zincblende GaAs (space group F-43m, cubic), Te incorporated on the As sublattice, in the q = +1 charge state | HSE06 | on-site force constant of Te (in any direction): 8.8 eV/Å²
cubic C (space group Fd-3m, cubic), substitutional Te dopant, charge state -1, 1 unpaired electron, off-center Te | HSE06 (remark: from a small supercell, whose images affect the defect strongly) | on-site force constant of Te (softest direction): 35.6 eV/Å² | on-site force constant of Te (intermediate direction): 47.0 eV/Å² | on-site force constant of Te (stiffest direction): 59.8 eV/Å²
cubic AlSb (space group F-43m, cubic), Te incorporated on the Sb sublattice, in the q = +1 charge state | PBEsol | on-site force constant of Te (in any direction): 6.2 eV/Å²
diamond-cubic Ge (space group Fd-3m, cubic), substitutional Te dopant, in the q = +2 charge state | r2SCAN | on-site force constant of Te (in any direction): 7.8 eV/Å²